HSEsol predicts that orthorhombic TiZrPb2O6 in Pmm2, No. 25 (at 15 gigapascals) has a theoretical direct gap E_g,dir of 3.473 eV.
HSE06@PBE predicts that trigonal Zn5PbSeTe5 in P3m1, No. 156 (same cell size and shape as CdZn5SeTe5) has a theoretical band gap of 1.00 eV.
GFN1-xTB (tight binding) predicts that In2Ga3N5 in R3m (remark: without LO-TO splitting) has a highest-frequency Γ mode without LO–TO splitting of 503 cm-1.
PBE gives hexagonal YScO3 in P63/mmc, No. 194 (at 6 gigapascals) (remark: doubtful) an electron band mass of 0.54 mₑ.
In experiments on SnBaO3 (Pm-3m), the density is 7.24 g/cm³ and a = 4.117 Å (cubic). PBEsol gives cubic SnBaO3 in Pm-3m, No. 221 (starting from the P4mm structure) a ρ_calc of 7.141 g/cc, a ⟨d_NN⟩ of 2.239 Å, an a of 4.135 Å and a minimum Sn–neighbor distance d_min of 2.067 Å.
PBEsol gives rhombohedral ordered Zr0.5Ti0.5N in R-3m, No. 166 ((0001) plane strained biaxially by -0.8%) an a of 3.081 Å, a lattice constant c of 15.26 Å, a ρ_calc of 6.635 g/cc, a ⟨d_NN⟩ of 2.161 Å, a shortest Zr nearest-neighbour distance of 2.243 Å and a largest Zr–ligand distance in the first coordination shell of 2.243 Å.
PBEsol predicts that tetragonal Ni3PtCo3Cu in P-4m2, No. 115 has a net spin moment of 0.90 μ_B/atom.
PBE predicts that tetragonal Co3Rh3Ti2 in P-4m2, No. 115 ((001) plane strained biaxially by +1%) has an out-of-plane strain ε_⊥ for the (001) orientation of -1.108 %.
PBE gives TaNb6C7 in R-3m (+2% uniaxial strain along [11-20]) a mean atomic volume of 11.4 Å³ per atom.
PBEsol gives trigonal VCrSb2 in P-3m1, No. 164 a N(E) within ~0.2 eV of E_F of 0.885 states/eV per atom, a Fermi-surface average of v_F of 2.470 10⁵ m/s, a DOS spin polarization near E_F of 41.12 % and a maximum site-projected spin moment of 2.526 Bohr magnetons.
PBE gives a sheet of Bi2Sc2SeTe5 an orientationally averaged effective hole mass (harmonic average) of 0.287 mₑ.
r²SCAN gives rhombohedral NbTa3TiC5 in R3m, No. 160 ([0001] axis strained by -3%, remaining dimensions unchanged) a N(E) within ~0.2 eV of E_F of 0.261 states/eV per atom.
LDA predicts that trigonal AlTiN2 in P3m1, No. 156 (remark: doubtful: it includes the strain energy of another functional's geometry) has a formation energy from the elements of -1.68 eV per atom.
PBEsol predicts that orthorhombic PbSiGe2 in Pmm2, No. 25 (uniaxially strained by -1.6% along [100]) has a largest Si–ligand distance in the first coordination shell of 2.635 Å and a mean transverse normal strain of 0.442 %.
PBEsol gives YSn2 in Cmce (on the lattice of YPb2) a ⟨d_NN⟩ of 3.153 Å and an average first-shell bond length around the Sn site of 3.404 Å.
PBE predicts that monoclinic WTaS2Se2 in Pm, No. 6 has a N(E) within ~0.4 eV of E_F of 0.346 states/eV per atom.
r²SCAN gives RbNb2O5 in Cmmm a N(E) within ~0.4 eV of E_F of 0.207 states/eV per atom.
PBE+D3(BJ) gives orthorhombic Li7InO4 in Pmmm, No. 47 a mean atomic volume of 11.0 Å³ per atom.
r²SCAN gives Cd2SbI in P-6m2 (at 0.5 GPa) a theoretical band gap of 0.00 eV.
PBE+D3 predicts that wurtzite InSb (uniaxially strained by +1.6% along [1-100]) has an E_strain of 1.470 meV/atom and a uniaxial tensile stress (negative in compression) of 0.850 GPa.
PBEsol gives LiSbS2 in C2/c (+1% biaxial strain in the (100) plane, other dimensions held) a ⟨d_NN⟩ of 2.602 Å, a shortest Li nearest-neighbour distance of 2.672 Å and a largest Li–ligand distance in the first coordination shell of 2.758 Å.
HSE06 gives cubic ordered Ge0.5Si0.5O2 in F-43m, No. 216 a theoretical band gap of 5.93 eV.
MACE-MPA-0 (machine-learned potential) predicts that SrSnNb2O6 in P4/mmm has a formation energy from the elements of -2.46 eV per atom.
PBE gives Sc3GaN4 in R-3m a K_0 of 199 GPa.